DFT results

r2SCAN+rVV10 predicts that triclinic C6H8Cl2CuN4 (space group P-1) has an electrons per atom (filled shells, Cu 3d) of 9.3, a band centre from the valence band top (filled shells, Cu 3d) of -2.14 eV, an electrons per atom (filled shells, C 2p) of 2.9, a band centre from the valence band top (filled shells, C 2p) of -4.95 eV, an electrons per atom (filled shells, N 2p) of 3.4 and a band centre from the valence band top (filled shells, N 2p) of -5.74 eV.
r²SCAN predicts that monoclinic Pd8CuP2 (space group C2/m) has a unscreened plasma energy of free electrons of 4.12 eV, a least unscreened plasma energy over polarisations of 3.80 eV, a lowest plasmon of 15.73 eV, a plasmonic quality −ε1/ε2 at 633 nm of 0.25, a sunlight absorbed by an opaque piece of 38 % and a daylight through a 10 nm film of 26 %.